low-density a-InGaZnO4 (5.24 g/cm³) with interstitial H, 168-atom supercell, sample 2 | HSE06 + transition-state theory with r2SCAN prefactors (remark: a learned potential made the glass; the activation energy is too high, to judge by measurements) | log10 defect diffusivity (cm²/s), 100 °C, E_F at conduction band minimum, trapping at q = -1: -14.7 | log10 defect diffusivity (cm²/s), 200 °C, E_F at conduction band minimum, trapping at q = -1: -12.1 | log10 defect diffusivity (cm²/s), 300 °C, E_F at conduction band minimum, trapping at q = -1: -10.5 | log10 defect diffusivity (cm²/s), 400 °C, E_F at conduction band minimum, trapping at q = -1: -9.3
V_O defect in amorphous In-Ga-Zn oxide, In/Ga/Zn = 1/3/2, 168-atom supercell, sample 1 | HSE06 (relaxed in HSE06) + transition-state theory with r2SCAN prefactors (remark: a learned potential made the glass; not checked against measurements; corrected for the glass's own relaxation) | log10 defect diffusivity (cm²/s), 100 °C, E_F at conduction band minimum, trapping at q = 0: -23.0 | log10 defect diffusivity (cm²/s), 200 °C, E_F at conduction band minimum, trapping at q = 0: -18.4 | log10 defect diffusivity (cm²/s), 300 °C, E_F at conduction band minimum, trapping at q = 0: -15.5 | log10 defect diffusivity (cm²/s), 400 °C, E_F at conduction band minimum, trapping at q = 0: -13.5